compound; space group; case; functional; remark; result
Cr3Si; Pm-3n; randomly placed Cr atoms on Si sites, 6.2 per 100 lattice sites, or 25% of the Si sites; PBEsol; -; "typical distance from Si to the nearest Si 3.86 Å; typical distance from Si to the nearest Cr 2.49 Å; typical distance from Cr to the nearest Cr 2.23 Å"
a free-standing (111) film of 5 cation layers cut from polar orthorhombic (Pca21) ZrO2; -; polar axis c, with 1 × (NH2⁻ added on the positive face and H⁺ added on the negative face) per 46 Å² cell; one-shot HSE06 on r2SCAN+rVV10 orbitals and geometries; "not checked against measurements; sensitive to the arrangement of H; the k-mesh can miss a band edge"; "electron affinity (from the bulk band edge, polarization's positive face) 1.67 eV; electron affinity (from the bulk band edge, polarization's negative face) 1.61 eV"
amorphous mixed oxide of indium, gallium and zinc in the atomic proportions 3:1:1; -; "O atom (bonded to 3 In and 1 Ga; 3.27 Å from the defect) at interstitial H (charge -1; as H on metal; nearest metals Zn at 1.7 Å, In at 1.9 Å, Zn at 2.5 Å, Ga at 3.0 Å and In at 3.1 Å)"; LAK on r2SCAN geometries; "such values missed their lab check; a learned potential made the glass; usually not the lowest form at this charge; the sign means little, as η is near 1"; quadrupole coupling C_Q of ¹⁷O -2.42 MHz
a-Al2O3 slab with 7.2 surface OH per nm²; -; "reaction O-H* + AlMe3 → O-AlMe2* + CH4 (AlMe3 = trimethylaluminium) at a full inhibitor layer of (dimethylamino)trimethylsilane (bound by SiMe3(NMe2) + H* → SiC3H9* + C2H7N; 2.7 per nm²), 1.11 nm² periodic slab, gas held at 10 Pa"; transition-state theory on ωB97M-V//r2SCAN+rVV10; "not checked against measurements; one patch of a glass that a learned potential made; the slab has a lower form; with estimated vibrations"; "Arrhenius activation energy of the reaction from the adsorbed state (250 °C) 0.75 eV; log10 of the rate constant of the reaction from the adsorbed state in s⁻¹ (250 °C) 5.9; log10 of the reverse rate constant in s⁻¹ (250 °C) -9.8; Arrhenius activation energy of desorption of the gaseous product (250 °C) 0.08 eV; log10 of the rate constant of desorption of the gaseous product in s⁻¹ (250 °C) 12.3; log10 of the reaction probability per collision (250 °C) -4.1"